Computed values

[r²SCAN] Ba2IrCuO6 (I4/m): spin polarisation near the Fermi level = 42.07 %
[r²SCAN] TaMo (P4/nmm), neutral vacancy on the Mo sublattice (14-fold site), calculated in a cell of 32 atoms: mean radial displacement of the defect's first coordination shell (positive outward) = -0.017 Å, maximum atomic displacement in the host lattice = 0.035 Å
[HSE06] (110)-oriented PtCu4 surface (I4/mmm), 5.8 Å thick film (remark: doubtful: it includes the strain energy of another functional's geometry): surface energy = 1.58 J/m^2
[sX-LDA] CdAlCl4 (P-1), nanosheet, 1-layer: EA = 3.51 eV
[LDA] Ca2N, film, in (11-20) orientation,, about 7 Å thick, with barium in place of the outermost calcium: vacuum work function = 2.08 eV
[LDA] Y3Sc2InN6 (Cmmm), (010) surface, 21.3 Å film: EA = 3.24 eV
[BEEF-vdW] cubic InAs (F-43m), In-site Re, dopant: Re, 3.7% (remark: doubtful): net spin magnetic moment per cell = 0.481 μ_B, highest spin moment of any atom = 0.168 μ_B
[r2SCAN+D3(BJ)] MgY8S4 (C2/m), neutral Mg-on-Y antisite defect (site 1 of 2), 26-atom supercell, referenced to the pure elements: E_form = 1.50 eV
[HSE12s] FeCoNiAl (F-43m), Co-site Mn, sublattice concentration 1/8: N(E) within ~0.4 eV of EF = 0.237 states/eV per atom, spin polarisation near the Fermi level = -9.75 %, highest spin moment of any atom = 3.762 μ_B
[AM05] (001)-oriented MgYGe surface (I4/mmm), 7.6 Å thick film: N(E) within ~0.2 eV of EF = 0.204 states/eV per atom
[r²SCAN] TiVC2, film, in (11-20) orientation,, with a thickness of about 7 Å, orientation given in the ordered crystal's own axes: computed energy gap = 0.00 eV
[MACE-MPA-0 (machine-learned potential)] (10-10)-oriented KYTe2 surface (R-3m), 7.7 Å thick film: surface energy = 0.59 J/m^2